compound, symmetry, method, remark, "total Fermi surface area, summed over both spins [Å⁻²]", average Fermi velocity [×10⁵ m/s], density of states at the Fermi level [states/(eV atom)]
monoclinic CoGe, C2/m, DFT (PBEsol), not checked against measurements, 26.2, 4.48, 0.546
C14 YOs2, P6_3/mmc, DFT (PBEsol), not checked against measurements; the lattice has imaginary phonons at 295 K in one or more functionals, 31.2, 3.51, 1.11
HfOsP, P-62m, RPBE, not checked against measurements; the lattice has imaginary phonons at 295 K in one or more functionals, 19.1, 3.25, 0.720
D1a WNi4, -, DFT (r2SCAN), not checked against measurements, 25.2, 2.70, 0.890